HSE06 at r2SCAN's lattice gives Sc replacing Al adjacent to B replacing Al in aluminium nitride (charge +1, Cs symmetry, local vibrational mode: the highest of 2, mainly a stretch of N-B) an ω_harm of 1065 cm-1.
PBEsol predicts that the band of the torsion of OH bonded to Si (the higher in wavenumber of 2 such; one mode per cell) at the reacting site after the step O-H* + MoO2Cl2 → O-MoO2Cl* + HCl on silicon (111) surface terminated with one OH group per outermost atom (1.2 nm² surface cell) (remark: an idealized termination; the product may have lower forms) has a harmonic vibrational wavenumber ν̃ of 571 cm-1.
HSE06 at r2SCAN's lattice gives an interstitial F atom adjacent to Sn replacing Ga in gallium mononitride (charge 0, Cs symmetry, local vibrational mode: the 2nd highest of 6, mostly of atoms other than the defect's F) an ω_harm of 796 cm-1.
rev-vdW-DF2 gives the band of the rock of CH3 bonded to N (mixed with the rock of CH3 bonded to C; the lower in wavenumber of 2 such; 2 modes per cell) at the reacting site after the step Ge-H* + Hf(NEtMe)4 → Ge-NEtMe* + HfH(NEtMe)3 on 2×1-reconstructed (100) face of germanium with one hydrogen atom chemisorbed on every dimer atom (1.3 nm² surface cell) (remark: the product may have lower forms) a harmonic vibrational frequency (intensity-weighted average) of 1093 cm-1.
HSE06 at r2SCAN's lattice gives a Si-on-Hf antisite defect adjacent to P replacing Si in zircon-type hafnium(IV) silicate (charge -1, C1 symmetry, local vibrational mode: the only one, mainly a stretch of O-P) (remark: its lab check passed, but had no case like this; may lie within the host's longitudinal optical band) an ω_harm of 1188 cm-1.
rev-vdW-DF2 gives the band of the C-H stretch of CH3 bonded to N (mixed with the antisymmetric C-H stretch of CH3 bonded to N; the higher in wavenumber of 2 such; 2 modes per cell) at the reacting site before the step N-Hf(NH2)(NMe2)2* + NH3 → N-Hf(NH2)2(NMe2)* + HNMe2 (earlier: Hf(NMe2)4 binds at N-H and loses NMe2 as HNMe2, then NH3 replaces the grafted group's NMe2 with NH2, releasing HNMe2) on β-Si3N4(0001) with surface densities of 6.0 nm⁻² for NH2 and 6.0 nm⁻² for NH (1.5 nm² surface cell) (remark: such values missed their lab check in r2SCAN+rVV10) a harmonic vibrational frequency (intensity-weighted average) of 2993 cm-1.
PBEsol predicts that the band of the bend of SeH bonded to Hf (mixed with the torsion of OH bonded to Si; one mode per cell) at the reacting site after the step O-HfCl3* + H2Se → O-HfCl2(SeH)* + HCl (earlier: HfCl4 binds at O-H and loses Cl as HCl) on low-cristobalite SiO2(101) (single-silanol coverage: 4.9 nm⁻²) (1.6 nm² surface cell) (remark: such values missed their lab check in r2SCAN+rVV10; the product may have lower forms; less sure, as it couples to atoms that were held) has a harmonic vibrational wavenumber ν̃ of 534 cm-1.
r2SCAN+rVV10 predicts that the band of the Ga-O stretch of OH bonded to Ga and In (one mode per cell) at the reacting site after the step O-MoO2Cl* + H2O → O-MoO2(OH)* + HCl (earlier: MoO2Cl2 binds at O-H and loses Cl as HCl) on amorphous InGaZnO4 with 6.9 OH per nm² (1.2 nm² cell) (remark: such values missed their lab check in r2SCAN+rVV10; one small patch, and a learned potential made the glass; the product may have lower forms) has a harmonic vibrational wavenumber ν̃ of 533 cm-1 and a harmonic frequency with H replaced by D of 523 cm-1.
rev-vdW-DF2 gives the band of the umbrella of CH3 bonded to C (mixed with the antisymmetric deformation of CH3 bonded to C; the lower in wavenumber of 2 such; 2 modes per cell) at the reacting site after the step ZnEt2 → ZnEt* + Et* on bare Mo(110) surface (1.1 nm² surface cell) (remark: such values missed their lab check in r2SCAN+rVV10; the product may have lower forms) a harmonic vibrational frequency (intensity-weighted average) of 1361 cm-1.
r2SCAN+rVV10 gives a gain peak (mostly the umbrella of CH3 bonded to three Rh) in the infrared difference spectrum (after less before, reacting groups only, field normal to the surface, 20 cm-1 line width) of the step InMe3 → InMe2* + Me* on bare Rh(111) surface (1.0 nm² surface cell) (remark: such values missed their lab check in r2SCAN+rVV10; the product may have lower forms) a harmonic vibrational wavenumber ν̃ of 1186 cm-1.
r2SCAN+rVV10 gives a gain peak (mostly the O-H stretch of OH bonded to Mo and two Zr) in the infrared difference spectrum (after less before, reacting groups only, field normal to the surface, 20 cm-1 line width) of the step O-H* + MoO2Cl2 → O-MoO2Cl* + HCl on hydroxylated (001) face of monoclinic-phase ZrO2 with bridge-bonded OH at an areal density of 7.5 nm⁻² (1.1 nm² surface cell) (remark: such values missed their lab check in r2SCAN+rVV10; the product may have lower forms) a harmonic vibrational wavenumber ν̃ of 3755 cm-1.
HSE06 at r2SCAN's lattice predicts that Si on Al's site next to interstitial H in zinc-blende AlAs (F-43m) (charge 0, C3v symmetry, local vibrational mode: the 2nd highest of 2, a bend or wag of H across its bond to Si, 2-fold degenerate) has a harmonic frequency calculated in the 64-atom host supercell with one k-point of 893 cm-1.
HSE06 at r2SCAN's lattice gives a native P interstitial in indium monophosphide (charge 0, Cs symmetry, local vibrational mode: the 2nd highest of 3 found about its light atoms, in a phonon gap) (remark: its lab check passed, but had no case like this) a harmonic frequency calculated in the 64-atom host supercell with one k-point of 280 cm-1.
RPBE at r2SCAN's lattice predicts that an interstitial H atom adjacent to N replacing O in rutile germanium(IV) oxide (P42/mnm, #136) (charge 0, Cs symmetry, local vibrational mode: the highest of 3, mainly a stretch of N-H) has an ω_harm of 3327 cm-1.
rev-vdW-DF2 gives the band of the Zr-O stretch of OH bonded to Hf and Zr (mixed with the bend of OH bonded to Hf and Zr; one mode per cell) at the reacting site after the step O-H* + ZrCl4 → O-ZrCl3* + HCl on hydroxylated (-111) face of monoclinic-phase HfO2 with singly coordinated OH at 2.3 nm⁻² and bridging OH at 2.3 nm⁻² (1.3 nm² surface cell) (remark: such values missed their lab check in r2SCAN+rVV10; the product may have lower forms; less sure, as it couples to atoms that were held) a harmonic vibrational wavenumber ν̃ of 584 cm-1.
PBEsol predicts that the band of the rock of CH3 bonded to Si (the 2nd highest in wavenumber of 3 such; 2 modes per cell) at the reacting site before the step O-SiMe3* + Al2Me6 → O-Al2Me5* + SiMe4 (earlier: SiMe3(NMe2) binds at O-H and loses NMe2 as HNMe2) on hydroxylated α-Al2O3(0001) with a bridging OH density of 15.3 nm⁻² (1.4 nm² surface cell) (remark: such values missed their lab check in r2SCAN+rVV10) has a harmonic vibrational frequency (intensity-weighted average) of 729 cm-1.
RPBE at r2SCAN's lattice predicts that C on Si's site next to O on C's site in 3C-SiC (F-43m) (3C polytype, charge +1, C3v symmetry, local vibrational mode: the highest of 2, mostly of atoms other than the defect's C and O, in a phonon gap) (remark: its lab check passed, but had no case like this) has an ω_harm of 715 cm-1.
HSE06 at r2SCAN's lattice predicts that an interstitial Li atom adjacent to Zn replacing Ga in gallium monoarsenide (charge 0, C2v symmetry, local vibrational mode: the highest of 3) has a harmonic frequency calculated in the 64-atom host supercell with one k-point of 419 cm-1.
HSE06 at r2SCAN's lattice gives N replacing O adjacent to Li replacing Ga in β-gallium sesquioxide (C2/m, #12) (charge +3, at a 4-fold site of Ga and a 3-fold site of O, C1 symmetry, local vibrational mode: the highest of 3, mainly a stretch of O-N) (remark: its lab check passed, but had no case like this) an ω_harm of 1508 cm-1.
PBEsol gives the band of the Ir-O stretch of O bonded to C and Ir (one mode per cell) at the reacting site before the step OMe* + H* → MeOH (earlier: MeOH dissociates at a bond to H) on bare Ir(111) surface (1.0 nm² surface cell) (remark: such values missed their lab check in r2SCAN+rVV10) a harmonic vibrational wavenumber ν̃ of 492 cm-1.
RPBE at r2SCAN's lattice gives C on O's site next to F on O's site in bixbyite In2O3 (Ia-3) (charge +1, C1 symmetry, local vibrational mode: the 3rd highest of 3, mostly of atoms other than the defect's C and F, in a phonon gap) (remark: its lab check passed, but had no case like this; may lie within the host's longitudinal optical band) an ω_harm of 265 cm-1.
rev-vdW-DF2 predicts that the band of the skeletal bend at Co bonded to six C and three Ru (mixed with the skeletal bend at Ru bonded to C, O and 9 Ru; one mode per cell) at the reacting site after the step CoCp(CO)2 → Co(C5H5)(CO)* + CO* on bare Ru(0001) surface (1.0 nm² surface cell) (remark: such values missed their lab check in r2SCAN+rVV10; the product may have lower forms) has a harmonic vibrational wavenumber ν̃ of 449 cm-1.
r2SCAN+rVV10 gives the band of the Co-S stretch of S bonded to C and three Co (mixed with the motion of the slab's own bonds; the lower in wavenumber of 2 such; one mode per cell) at the reacting site after the step EtSH → SEt* + H* (EtSH dissociates at a bond to H) on bare Co(0001) surface (0.8 nm² surface cell) (remark: such values missed their lab check in r2SCAN+rVV10; the product may have lower forms) a harmonic vibrational wavenumber ν̃ of 327 cm-1 and a harmonic frequency with H replaced by D of 320 cm-1.
PBEsol predicts that C replacing S in 2H-tungsten(IV) sulfide (P63/mmc, #194) (2H polytype, at the measured lattice, charge -2, C3v symmetry, local vibrational mode: the highest of 3, 2-fold degenerate) has an ω_harm of 639 cm-1.